DFT results

Task: estimate the r2SCAN+rVV10 result for YInO₃(101̄0)/KN₃(001).
Answer: work of separation W_sep 0.705 J/m2, smallest cross-interface atomic separation 2.33 Å and interface dipole barrier -0.989 eV

Task: estimate the r2SCAN+rVV10 result for V(110)/Dy₂O₂Te(101) (remark: this method failed a lab check: work of separation).
Answer: work of separation W_sep 1.69 J/m2

Task: estimate the r2SCAN+rVV10 result for I4/mmm Ba4As2O(001) on Fm-3m SrO(100).
Answer: work of separation W_sep 0.526 J/m2, smallest cross-interface atomic separation 2.71 Å and interface dipole barrier 0.762 eV

Task: estimate the r2SCAN+rVV10 result for Ni₃P(100)/TiC(100), lattice match 2.
Answer: work of separation W_sep 3.31 J/m2, smallest cross-interface atomic separation 1.88 Å and Φ(Ni₃P) − Φ(TiC) 0.113 eV